Q: What does DFT (r2SCAN) give for Sn2In3Cu3Pt2Hf5 in Cm, no. 8?
A: The theoretical lowest direct bandgap is 0.54 eV and the theoretical band gap in the presence of spin-orbit coupling is 0.32 eV.

Q: What does r2SCAN+rVV10 give for Y2CI2 in P-3m1, no. 164?
A: The theoretical lowest direct bandgap is 1.15 eV.

Q: What does hybrid DFT (HSE06) give for SrIn2As2 in P63/mmc?
A: The theoretical lowest direct bandgap is 0.20 eV, the theoretical band gap in the presence of spin-orbit coupling is 0.18 eV, the mass density is 5.45 g/cm^3 and the energy relative to competing phases is -51 meV per atom.

Q: What does hybrid DFT (HSE06) give for Sc2Sr3O5F2 in I4/mmm, no. 139?
A: The theoretical lowest direct bandgap is 5.52 eV, the theoretical band gap in the presence of spin-orbit coupling is 5.29 eV, the mass density is 4.46 g/cm^3 and the energy relative to competing phases is 33 meV per atom.

Task: estimate the hybrid DFT (HSE06) result for Cs5RbPtTe2 in Pnma.
Answer: theoretical lowest direct bandgap 2.72 eV

Q: What does hybrid DFT (HSE06) give for MgK2Ge in Cmcm, no. 63?
A: The theoretical lowest direct bandgap is 0.57 eV and the theoretical band gap in the presence of spin-orbit coupling is 0.21 eV.

Q: What does hybrid DFT (HSE06) give for Bi4Te5S in Cm?
A: The theoretical lowest direct bandgap is 0.85 eV and the theoretical band gap in the presence of spin-orbit coupling is 0.00 eV.

Task: estimate the HSEsol result for Ba4Lu3HO7I2 in I4mm.
Answer: theoretical lowest direct bandgap 4.96 eV, mass density 7.00 g/cm^3 and energy relative to competing phases 40 meV per atom